{"compound": "BaMg7O8", "space_group": "P-6m2", "method": "GGA-PBEsol", "electron effective mass [mₑ]": 0.28}
{"compound": "tetragonal Sr3BN3", "space_group": "P4/mmm, tetragonal", "method": "GGA-PBEsol", "electron effective mass [mₑ]": 0.28}
{"compound": "orthorhombic Hg3MoN4", "space_group": "Pmn21, orthorhombic", "method": "optB86b-vdW", "electron effective mass [mₑ]": 1.28}
{"compound": "In2BN2P", "space_group": "Imm2", "method": "r²SCAN", "remark": "doubtful: the gap is so narrow that the bands may be inverted", "electron effective mass [mₑ]": 0.09}